Computed values

We ran HISS on C on Si's site with added F near the interface of nitrided SiO2 on the polar faces of 4H-SiC (4H-SiC (0001) Si-face/SiO2 after nitridation, interface 1, 0.7 Å into the 4H-SiC) (remark: one site in one model; shallow levels aren't counted) and found that its stable charge state at the VBM of 4H-SiC is 1 e and its q at EF = E_CBM (4H-SiC) is -1 e.